Calculated properties

* InGaZnO4 (amorphous, quench rate = 270 K/ps), O atom (bonded to 1 In, 2 Ga and 1 Zn; 2.96 Å from the defect) at an O vacancy (charge +2; the missing O was bonded to 1 In, 1 Ga and 1 Zn; nearest metals In at 2.6 Å, Zn at 2.7 Å, Zn at 2.8 Å, Ga at 2.9 Å and In at 3.1 Å): r2SCAN meta-GGA (remark: such values missed their lab check; a learned potential made the glass; includes a lasting rearrangement of the glass) C_Q (e²qQ/h) of ¹⁷O -2.59 MHz, electric field gradient asymmetry parameter 0.61
* a-InGaO (In:Ga = 1:1), O atom (bonded to 2 In and 2 Ga; 3.58 Å from the defect) at an O vacancy (charge 0; the missing O was bonded to 3 In and 1 Ga; nearest metals Ga at 1.7 Å, In at 2.0 Å, In at 2.5 Å, In at 2.7 Å and In at 3.2 Å): r2SCAN meta-GGA (remark: such values missed their lab check; a learned potential made the glass; it may ionize in a larger cell) C_Q (e²qQ/h) of ¹⁷O 1.93 MHz, electric field gradient asymmetry parameter 0.76
* amorphous In-Ga-Zn oxide (In:Ga:Zn = 2:1:1), O atom (bonded to 3 In and 1 Ga; 3.17 Å from the defect) at interstitial H (charge -1; as H on metal; nearest metals In at 1.7 Å, In at 2.1 Å, Zn at 2.5 Å, In at 3.2 Å and In at 3.4 Å): LAK on r2SCAN geometries (remark: such values missed their lab check; a learned potential made the glass; usually not the lowest form at this charge; includes a lasting rearrangement of the glass) C_Q (e²qQ/h) of ¹⁷O 2.89 MHz
* a-InZnO (In:Zn = 1:1), O atom (bonded to 3 In and 1 Zn; 2.99 Å from the defect) at an O vacancy (charge +2; the missing O was bonded to 2 In and 2 Zn; nearest metals Zn at 2.3 Å, In at 2.5 Å, In at 2.7 Å, Zn at 3.1 Å and Zn at 3.2 Å): r2SCAN meta-GGA (remark: such values missed their lab check; a learned potential made the glass) C_Q (e²qQ/h) of ¹⁷O -2.23 MHz, electric field gradient asymmetry parameter 0.70
* amorphous In-Ga-Zn oxide (In:Ga:Zn = 2:2:1), O atom (bonded to 1 In and 2 Ga; 2.80 Å from the defect) at interstitial H (charge -1; as H on metal; nearest metals In at 1.9 Å, In at 2.0 Å, Ga at 2.8 Å, Ga at 3.0 Å and In at 3.3 Å): r2SCAN meta-GGA (remark: such values missed their lab check; a learned potential made the glass; usually not the lowest form at this charge) C_Q (e²qQ/h) of ¹⁷O 4.90 MHz, electric field gradient asymmetry parameter 0.74
* a-InGaO (In:Ga = 1:2), O atom (bonded to 3 Ga; 2.51 Å from the defect) at interstitial H (charge +1; as a hydroxyl; nearest metals Ga at 2.4 Å, In at 2.5 Å, Ga at 2.6 Å, In at 2.7 Å and Ga at 2.8 Å): HSE06 on r2SCAN geometries (remark: such values missed their lab check; a learned potential made the glass) C_Q (e²qQ/h) of ¹⁷O 6.65 MHz